DFT results

substitutional zinc (Zn_Al) near the interface in an amorphous Al2O3-on-InGaZnO4 stack, both layers amorphous, distance to interface 1 = 0.0 Å, in a-InGaZnO4, O coordination number 5 / HISS (remark: one site in one model; involves a charge at which the stack's own anions bond to each other; the same calculation in HSE06 missed its lab check) / transition level above valence band of amorphous InGaZnO4 (+1/-1) 2.11 eV
an O vacancy with added S near the interface of amorphous HfO2 on amorphous InGaZnO4, 5.7 Å into the amorphous HfO2 from interface 1 / HISS (remark: one site in one model; one charge is only metastable; the passivant doesn't stay bonded at the defect; includes a wider rearrangement of the stack; an unsure charge correction; its depth differs with its charge; the same calculation in HSE06 missed its lab check) / transition level above valence band of amorphous InGaZnO4 (+6/+5) 4.67 eV
V_Si close to the interface of amorphous SiO2 deposited on amorphous InGaZnO4, 1.8 Å into the a-SiO2 from interface 1 / r²SCAN (remark: one site in one model; a metastable level in HSE06; includes a wider rearrangement of the stack; the same calculation in HSE06 missed its lab check) / transition level above valence band of amorphous InGaZnO4 (0/-1) 1.29 eV